## Sr2TaN3 (space group Cmc2_1, #36), point defect Vac_N, Wyckoff position 8b at (0.14, 0.2, 0.53)
r²SCAN with HSE06 band edges results
remark: further charges may be stable
charge-state transition level (+/2+) referenced to the VBM: 0.52 eV
charge-state transition level (+/2+) under the CBM: 2.77 eV

## Cs2Al2O(PO4)2 (space group P-1), (001) surface, ending in O over Cs
r²SCAN results
ESS − EV (filled surface states): 0.39 eV
azimuthally averaged tensile surface stress: 0.5 N/m

## indium monophosphide, Cd_In–Si_In complex
HSE06 results
remark: shallow levels aren't counted
stable charge state for all Fermi levels in the gap: 0 e

## antifluorite dipotassium telluride, point defect Br_Te, growth conditions most conducive to defect formation
r²SCAN+rVV10 with HSE06 band edges results
defect formation energy at the valence band maximum (q = +1): -1.89 eV
defect formation energy at the valence band maximum (q = 0): 0.96 eV

## BaAu2P4(0 1 3) slab (space group Fddd, #70), outermost layer P, subsurface P and BaAu2
r²SCAN results
azimuthally averaged tensile surface stress: 0.4 N/m

## Mg3CoCl8 (space group R-3m, #166)
r²SCAN+U+rVV10 results
net magnetization: 0.00 Bohr magnetons per atom

## Pb6B10O21 (space group P-1, #2), point defect F_O, Wyck. 2i, x/a = 0.45, y/b = 0.78, z/c = 0.47
r²SCAN with HSE06 band edges results
charge-state transition level (0/+) referenced to the VBM: 3.12 eV
charge-state transition level (0/+) under the CBM: 1.24 eV

## Zr4SbAsP2(0001) slab (space group P-6m2, #187), outermost layer a half layer of Sb, subsurface Zr
r²SCAN results
azimuthally averaged tensile surface stress: 3.0 N/m

## RbH2I3O9 (space group P1), self-trapped hole
r²SCAN results
energy gain upon self-trapping: 0.75 eV
height of the level above the top of the valence band: 2.22 eV
distortion energy E_dist: 1.47 eV

## Sc2O3 (space group R-3c), (01-12) surface, ending in O over Sc
r²SCAN results
surface energy σ: 1.35 J m⁻²

## aragonite calcium carbonate (space group Pnma, #62), point defect Li_Ca
r²SCAN with HSE06 band edges results
remark: further charges may be stable
unpaired-electron count n_unp at a net charge of 0: 1
unpaired-electron count n_unp at a net charge of -1: 0.00

## Ga2SnTe (space group I-42d), (001) surface, ending in half a plane of Ga over SnTe, from the bulk band edges
HSE06 results
ionisation energy: 4.52 eV

## Sr2Nb5O9 (space group P4/mmm, #123), point defect Vac_Nb×, Wyckoff site 2h, x = 0.5, y = 0.5, z = 0.34, niobium-rich growth
r²SCAN results
defect formation energy (no ionic relaxation): 4.17 eV
change in total magnetic moment: 0.0 μ_B

## ScSe5(0 2 1) slab (space group Cmcm, #63), outermost layer Se, subsurface Se, Sc, Se and Se
r²SCAN+rVV10 results
surface energy σ: 0.36 J m⁻²

## rock salt hafnium(III) nitride, dilute point defect O_N
r²SCAN results
remark: with a chemical potential of -3.23 eV for the replaced atom
impurity solution energy relative to its pure element: -4.20 eV

## VIrSi(2 1 0) slab (space group Pnma, #62), outermost layer Si, subsurface V
r²SCAN results
E_vac − EF: 4.74 eV

## alpha-quartz silicon(IV) oxide, point defect Cu_i, growth conditions most conducive to defect formation
r²SCAN with HSE06 band edges results
defect formation energy at the valence band maximum (q = +2): -2.94 eV
defect formation energy at the valence band maximum (q = +1): -1.60 eV
defect formation energy at the valence band maximum (q = 0): 4.72 eV
defect formation energy at the valence band maximum (q = -1): 10.52 eV

## CsAs2Se3 (space group Pnma, #62), point defect H_i
r²SCAN+rVV10 with HSE06 band edges results
charge-state transition level (−/+) referenced to the VBM: 0.92 eV
charge-state transition level (−/+) under the CBM: 1.15 eV

## CuZnGaSe3 (space group Cm, #8), point defect Mg_Ga
r²SCAN with HSE06 band edges results
charge-state transition level (−/0) referenced to the VBM: 0.32 eV
charge-state transition level (−/0) under the CBM: 0.88 eV

## trirutile cobalt(II) tantalate(1 1 0) slab, outermost layer 2 O, subsurface O, from the bulk band edges
r²SCAN+U results
ionisation energy: 7.58 eV

## CrMoO4F (space group P4/nmm), (100) surface, ending in O over CrMoO2F, from the bulk band edges
HSE06 results
ionisation energy: 8.51 eV

## vacancy-ordered double perovskite rubidium hexachloropalladate(IV) (space group Fm-3m, #225), (3 3 1) slab, outermost layer 2 Cl, subsurface RbCl, from the bulk band edges
HSE06 results
ionisation energy: 8.04 eV

## W0.257Mo0.743Se2 (space group R3m, #160), randomly substituted solid solution
r²SCAN+rVV10 results
formation energy: -0.72 eV/atom

## RbZn2(BO3)Cl2 (space group R32, #155), point defect Li_Zn, growth conditions most conducive to defect formation
r²SCAN with HSE06 band edges results
remark: further charges may be stable
defect formation energy at the valence band maximum (q = 0): 1.58 eV
defect formation energy at the valence band maximum (q = -1): 3.33 eV